Computed values

As3 Ga2 In1 (space group C222₁), (110) surface plane, film 11.0 angstroms in thickness by r2SCAN -> EA 3.72 eV
ordered GaTe₀.₅S₀.₅ (space group P6₃mc), two-dimensional structure, 1-layer-thick film by PET-OMat-S+D3(BJ) (machine-learned potential) -> formation energy from the elements -0.38 eV/atom
Mg1 Pt2 Ta1 (space group P4/mmm), (110) surface plane, film 10.1 angstroms in thickness by r2SCAN+SOC (remark: doubtful: it includes the strain energy of another functional's geometry) -> E_surf 2.06 J/m^2
Fe1 Si1 Y1 (space group P4/nmm), lanthanum atom occupying an yttrium lattice site (LaY), site fraction 1/8 by PBEsol -> substitution energy 0.40 eV
As1 Ba1 Cd1 F1 (space group P4/nmm), (100) surface plane, film 10.9 angstroms in thickness by PBEsol -> EA 2.77 eV
La1 O4 V1 (space group I4₁/a), neutral lanthanum monovacancy (v_{La}), relative to the pure elements, supercell of 48 atoms by HSE06 (remark: doubtful: it includes the strain energy of another functional's geometry) -> formation enthalpy 16.34 eV
Pt1 Se6 Ta2 (space group C2/m), two-dimensional structure, 2-layer by HISS (remark: doubtful) -> workfunction 5.26 eV
ordered InGaS₁.₅Se₁.₅ (space group C2), (100) surface plane, film 14.3 angstroms in thickness by PBEsol -> mean nearest-neighbour (NN) spacing 2.458 Å, vertical distance between the film's topmost and bottommost nuclei 12.76 Å, separation of the closest pair of atoms 2.310 Å
ordered GaP₀.₇₅Sb₀.₂₅ (space group I-42m), (100) surface plane, film 14.0 angstroms in thickness by r2SCAN (remark: doubtful: it includes the strain energy of another functional's geometry) -> E_surf 1.34 J/m^2
ordered Ba₀.₅Ca₁.₅Ge (space group Pmc2₁), (110) surface plane, film 8.6 angstroms in thickness by optPBE-vdW (remark: doubtful: it includes the strain energy of another functional's geometry) -> E_surf 0.71 J/m^2
TaWS3Te, Br substituting for Te in a sheet, 1 in 6 by HSE06 -> electronic density of states near the Fermi level (within about 0.4 eV) 0.291 states/eV per atom
NiHgF6 (space group R-3), Cd substituting for Hg, 1 in 4 by HSE06 (remark: doubtful: it includes the strain energy of another functional's geometry) -> substitution energy -2.46 eV